First-principles data

a-Si4O5N2, one Kr atom, at one cell's bottleneck, in a ring of 6 Si, 3 N and 3 O atoms, centred 1.98 Å from the nearest atom of the undisturbed glass, closest contact Kr to O 2.69 Å by r2SCAN on r2SCAN+rVV10 geometries (remark: not checked against measurements; a learned potential made the glass) => permeation activation energy E_P (maximum along the most favorable pathway through the glass, measured from the free gas) 2.86 eV, diffusion activation energy E_D (maximum along the most favourable pathway through the glass, measured from the most stable site) 2.85 eV
bimolecular gas-phase exchange TiI4 + Al(CH3)2Cl → TiClI3 + Al(CH3)2I by collision-limit rate theory on r2SCAN-D4//ωB97X-D3(BJ) (remark: not checked against measurements; no saddle was found, and the real rate may be far lower) => log10 of an upper bound on the high-pressure-limit rate coefficient in cm³ molecule⁻¹ s⁻¹ at 100 °C -9.7, log10 of an upper bound on the high-pressure-limit rate coefficient in cm³ molecule⁻¹ s⁻¹ at 200 °C -9.7, log10 of an upper bound on the high-pressure-limit rate coefficient in cm³ molecule⁻¹ s⁻¹ at 300 °C -9.6, log10 of an upper bound on the high-pressure-limit rate coefficient in cm³ molecule⁻¹ s⁻¹ at 400 °C -9.6
hcp Ru (21-31) twin boundary, Co segregant, one solute atom per 0.93 nm² by r2SCAN (remark: not checked against measurements; the host has moments that may be an artifact) => surface binding energy of the solute relative to a substitutional site in bulk Ru, negative for binding, at the most stable site on either fracture surface -0.97 eV
gaseous RuH2(CO)2, name: dicarbonyldihydridoruthenium by binary-encounter-Bethe (BEB) theory on Hartree-Fock orbitals with an ωB97M-V threshold (remark: not checked against measurements; Hartree-Fock's electronic state may differ from DFT's) => total electron ionization cross section at 10 eV 0.173 Å², total electron ionization cross section at 12 eV 0.582 Å², total electron ionization cross section at 15 eV 1.83 Å², total electron ionization cross section at 20 eV 3.95 Å², total electron ionization cross section at 30 eV 7.53 Å², total electron ionization cross section at 50 eV 10.6 Å²
hydroxylated wurtzite ZnO(0001), with 5.6 bridging OH per nm², reaction O-H* + Sn(OMe)4 → O-Sn(OMe)3* + MeOH (first ligand exchange), 1.08 nm² cell by HSE06-D3(BJ)//r2SCAN+rVV10 (remark: not checked against measurements; other bonds change too; the polar slab has an unscreened field) => pre-reaction adsorption energy, negative when bound -3.31 eV
F–H bond scission of HF* to F* + H* over Mo(111) by rev-vdW-DF2 (remark: not checked against measurements) => ΔE_rxn (species adsorbed separately) -1.51 eV
cubic yttria, Y vacancy (V_Y), charge -2, spin 1/2, on the Y site with 6 O at a mean 2.28 Å, about C1 symmetry, nucleus: O with 4 Y at 2.27 to 2.37 Å, 2.76 Å from the atom with the most spin by HSE06 (remark: this charge is never the stable one) => local p-channel spin population (PAW-sphere projection) 0.038 electrons
gaseous AlMe(hfac), name: (hexafluoroacetylacetonato)(methyl)aluminium by ωB97M-V without VV10//ωB97X-D3(BJ) (remark: not checked against measurements) => mean static electronic polarizability volume α′ 16.0 Å3